Computed values

the reaction AlCl3* → AlCl2* + Cl* on Al/Ir-terminated IrAl(110) precovered with 2.9 CH2CHCH2 per nm², 1.02 nm² cell by harmonic transition-state theory on RPBE//rev-vdW-DF2 (remark: the saddle has no imaginary mode on a rigid slab; may be too fast, as any rise to the separated fragments isn't counted) => log10 of the forward rate constant in s⁻¹ at 200 °C 6.2, log10 of the forward rate constant in s⁻¹ at 300 °C 7.3, log10 of the forward rate constant in s⁻¹ at 400 °C 8.0, log10 of the reactive sticking probability at 300 °C, assuming no blocking by the layer -1.4
decomposition of adsorbed (CH3)2NNH2 to adsorbed N(CH3)2 and adsorbed NH2 on Mo(110) with 5.3 preadsorbed Br atoms per nm², slab cell with a surface area of 1.12 nm² by harmonic transition-state theory on optB88-vdW//rev-vdW-DF2 (remark: the same calculation in rev-vdW-DF2 missed its lab check on clean surfaces' barriers; the layer rearranges into a higher form than its reference, and a lower one may exist; may be too fast, as any rise to the separated fragments isn't counted) => log10 of the forward rate constant in s⁻¹ at 200 °C 9.1, log10 of the forward rate constant in s⁻¹ at 300 °C 9.9, log10 of the forward rate constant in s⁻¹ at 400 °C 10.4
*RhCl3 → *RhCl2 + *Cl on CH3*-precovered Rh(111), 7.0 CH3* nm⁻², slab cell with a surface area of 1.01 nm² by harmonic transition-state theory on optB88-vdW//rev-vdW-DF2 (remark: the same calculation in rev-vdW-DF2 missed its lab check on clean surfaces' barriers; the saddle has no imaginary mode on a rigid slab; may be too fast, as any rise to the separated fragments isn't counted) => log10 of the forward rate constant in s⁻¹ at 200 °C 6.0, log10 of the forward rate constant in s⁻¹ at 300 °C 7.0, log10 of the forward rate constant in s⁻¹ at 400 °C 7.8, log10 of the reactive sticking probability at 300 °C, assuming no blocking by the layer 0.0
reaction Ru(acac)2(CO)2* + H* → Ru(acac)(CO)2* + Hacac* on Ru(10-15), Hacac: acetylacetone (enol), acac: acetylacetonate by harmonic transition-state theory on RPBE//rev-vdW-DF2 (remark: a lower path, on which other bonds change too, may exist; the barrier may be far too high, as the path may not begin at the reactant's lowest pose; only an estimate, as no saddle converged) => log10 of the forward rate coefficient in s⁻¹ per surface site at 200 °C, for unit coverages of the reactants 2.8, log10 of the forward rate coefficient in s⁻¹ per surface site at 300 °C, for unit coverages of the reactants 4.9, log10 of the forward rate coefficient in s⁻¹ per surface site at 400 °C, for unit coverages of the reactants 6.4
the reaction SiI3OC(CH3)(CHC(CH3)(O))* → acac* + SiI3* on Co/Si-terminated CoSi2(110), acac: acetylacetonate by harmonic transition-state theory on rev-vdW-DF2 (remark: this method missed its lab check on barriers; a lower, chelated state may have been missed; a lower path, on which other bonds change too, may exist) => log10 of the forward rate constant in s⁻¹ at 200 °C 7.7, log10 of the forward rate constant in s⁻¹ at 300 °C 8.7, log10 of the forward rate constant in s⁻¹ at 400 °C 9.3
reaction Ta((CH3)3CN)(HN(CH3)2)(N(CH3)2)(NH2)* → Ta((CH3)3CN)(N(CH3)2)(NH2)* + HN(CH3)2* on N-terminated ε-TaN(10-11) by harmonic transition-state theory on optB88-vdW//rev-vdW-DF2 (remark: the same calculation in rev-vdW-DF2 missed its lab check on barriers) => log10 of the forward rate constant in s⁻¹ at 200 °C 8.4, log10 of the forward rate constant in s⁻¹ at 300 °C 9.3, log10 of the forward rate constant in s⁻¹ at 400 °C 10.0, log10 of the reverse rate constant in s⁻¹ at 300 °C, per site at unit coverages -3.7
decomposition of NH3* to NH2* + H* over Ir(211) in the presence of coadsorbed cyclopentadienyl (Cp) at 1.6 nm⁻², slab cell with a surface area of 1.82 nm² by harmonic transition-state theory on optB88-vdW//rev-vdW-DF2 (remark: the same calculation in rev-vdW-DF2 missed its lab check on clean surfaces' barriers) => log10 of the forward rate constant in s⁻¹ at 200 °C 4.4, log10 of the forward rate constant in s⁻¹ at 300 °C 5.9, log10 of the forward rate constant in s⁻¹ at 400 °C 6.9, log10 of the reverse rate constant in s⁻¹ at 300 °C, per site at unit coverages 0.0
the reaction Hf(NH2)Br* → HfBr* + NH2* on Hf/N-terminated HfN(100) by harmonic transition-state theory on rev-vdW-DF2 (remark: this method missed its lab check on barriers) => log10 of the forward rate constant in s⁻¹ at 200 °C -3.8, log10 of the forward rate constant in s⁻¹ at 300 °C -0.9, log10 of the forward rate constant in s⁻¹ at 400 °C 1.1, log10 of the reverse rate constant in s⁻¹ at 300 °C, per site at unit coverages 12.0